At the ωB97M-V//ωB97X-D3(BJ) level, the gas-phase dissociative ionization e⁻ + Co(CO)(NO)(NCMe) → Co(CO)(NO)⁺ + MeCN + 2 e⁻ (NCMe: acetonitrile) (remark: not checked against measurements; spin-contaminated) shows a thermochemical threshold E_th(0 K) of 8.26 eV. According to ωB97M-V//ωB97X-D3(BJ), the gas-phase dissociative ionization e⁻ + BMe2(OSiH3) → BMe2⁺ + SiH3O + 2 e⁻ (remark: not checked against measurements) has a thermochemical threshold E_th(0 K) of 12.32 eV. At the CCSD(T)//ωB97X-D3(BJ) level, the gas-phase ion-pair formation e⁻ + nPrNH2 → CH3CH2CH2NH⁺ (rearranged) + H⁻ + e⁻ (parent molecule: propylamine) (remark: not checked against measurements) shows a thermochemical threshold E_th(0 K) of 8.73 eV. At the B2GP-PLYP-D3(BJ)//ωB97X-D3(BJ) level, the gas-phase dissociative ionization e⁻ + SeHEt → SeEt + H⁺ + 2 e⁻ (remark: not checked against measurements) shows a thermochemical threshold E_th(0 K) of 16.68 eV. At the ωB97M-V//ωB97X-D3(BJ) level, the gas-phase ion-pair formation e⁻ + InMe2(NH2) → InMe(NH2)⁺ + CH3⁻ + e⁻ (remark: not checked against measurements) shows a thermochemical threshold E_th(0 K) of 8.92 eV. At the CCSD(T)//ωB97X-D3(BJ) level, the gas-phase EI fragmentation SCl₃ + e⁻ → [SCl₂]⁺ + Cl + 2e⁻ (remark: not checked against measurements) shows a thermochemical threshold E_th(0 K) of 10.10 eV. At the B2GP-PLYP-D3(BJ)//ωB97X-D3(BJ) level, the gas-phase dissociative ionization e⁻ + MoCl4(NCMe) → MoCl4 + MeCN⁺ + 2 e⁻ (NCMe: acetonitrile) (remark: not checked against measurements) shows a thermochemical threshold E_th(0 K) of 12.94 eV. According to B2GP-PLYP-D3(BJ)//ωB97X-D3(BJ), the gas-phase ion-pair formation e⁻ + Pb(OH)4 → Pb(OH)3⁺ + OH⁻ + e⁻ (remark: not checked against measurements) has a thermochemical threshold E_th(0 K) of 9.40 eV. According to r2SCAN-D4//ωB97X-D3(BJ), the gas-phase dissociative electron attachment e⁻ + MoCl(OMe) → Mo(OMe) + Cl⁻ (remark: not checked against measurements) has a thermochemical threshold E_th(0 K) of 0.74 eV. At the ωB97M-V//ωB97X-D3(BJ) level, the gas-phase dissociative electron attachment e⁻ + IrMe(CO) → IrMe⁻ + CO (remark: not checked against measurements) shows a thermochemical threshold E_th(0 K) of 0.91 eV. At the ωB97M-V//ωB97X-D3(BJ) level, the gas-phase ion-pair formation e⁻ + Mg(O2CH)2 → Mg(O2CH)⁺ + O2CH⁻ + e⁻ (remark: not checked against measurements) shows a thermochemical threshold E_th(0 K) of 9.09 eV. According to CCSD(T)//ωB97X-D3(BJ), the gas-phase dissociative ionization e⁻ + SiH(NMe2) → Si(NMe2)⁺ + H + 2 e⁻ (remark: not checked against measurements) has a thermochemical threshold E_th(0 K) of 9.62 eV. At the r2SCAN-D4//ωB97X-D3(BJ) level, the gas-phase ion-pair formation e⁻ + GaMe2(OH2) → GaMe2⁻ + H2O⁺ + e⁻ (remark: not checked against measurements) shows a thermochemical threshold E_th(0 K) of 11.81 eV. According to B2GP-PLYP-D3(BJ)//ωB97X-D3(BJ), the gas-phase ion-pair formation e⁻ + HfH(NMe2) → Hf(NMe2)⁺ + H⁻ + e⁻ (remark: not checked against measurements; the spin-orbit correction may lower a closed shell slightly too much) has a thermochemical threshold E_th(0 K) of 8.14 eV. According to CCSD(T)//ωB97X-D3(BJ), the gas-phase ion-pair formation e⁻ + GaMe2(iPr) → GaMe(iPr)⁺ + CH3⁻ + e⁻ (remark: not checked against measurements) has a thermochemical threshold E_th(0 K) of 9.01 eV. According to B2GP-PLYP-D3(BJ)//ωB97X-D3(BJ), the gas-phase dissociative electron attachment e⁻ + GeH2Me → GeH2⁻ + CH3 (remark: not checked against measurements) has a thermochemical threshold E_th(0 K) of 1.13 eV. At the PBE0-D3(BJ)//ωB97X-D3(BJ) level, the reaction Fe(O₂CH)(g) + e⁻ → Fe⁺(g) + O₂CH(g) + 2e⁻ (remark: not checked against measurements; a ground state's spin is unsure) shows a thermochemical threshold E_th(0 K) of 11.41 eV. According to r2SCAN-D4//ωB97X-D3(BJ), the gas-phase ion-pair formation e⁻ + FeCpH(CO) → FeH(CO)⁺ + Cp⁻ + e⁻ (remark: not checked against measurements) has a thermochemical threshold E_th(0 K) of 9.94 eV. At the CCSD(T)//ωB97X-D3(BJ) level, the gas-phase electron-impact dissociative ionization SnF(NH₂)₃ + e⁻ → NH₂⁺ + SnF(NH₂)₂ + 2e⁻ (remark: not checked against measurements) shows a thermochemical threshold E_th(0 K) of 14.32 eV. At the B2GP-PLYP-D3(BJ)//ωB97X-D3(BJ) level, the gas-phase dissociative electron attachment e⁻ + SnMeEt → SnMe⁻ + C2H5 (remark: not checked against measurements) shows a thermochemical threshold E_th(0 K) of 1.31 eV. At the B2GP-PLYP-D3(BJ)//ωB97X-D3(BJ) level, the gas-phase dissociative electron attachment e⁻ + HfCl2(OiPr) → HfCl2 + OiPr⁻ (remark: not checked against measurements; spin-contaminated) shows a thermochemical threshold E_th(0 K) of 3.71 eV. According to ωB97M-V//ωB97X-D3(BJ), the gas-phase EI fragmentation HO₂ + e⁻ → [OH]⁺ + O + 2e⁻ (parent molecule: hydroperoxyl radical) (remark: not checked against measurements) has a thermochemical threshold E_th(0 K) of 15.85 eV. At the ωB97M-V//ωB97X-D3(BJ) level, the gas-phase EI fragmentation NbO₂F + e⁻ → [NbO₂]⁺ + F + 2e⁻ (remark: not checked against measurements) shows a thermochemical threshold E_th(0 K) of 13.91 eV. At the B2GP-PLYP-D3(BJ)//ωB97X-D3(BJ) level, ion-pair production in the gas phase (e + ScCl₃(C₂H₄) → ScCl₂(C₂H₄)⁺ + Cl⁻ + e) (remark: not checked against measurements) shows a thermochemical threshold E_th(0 K) of 8.16 eV.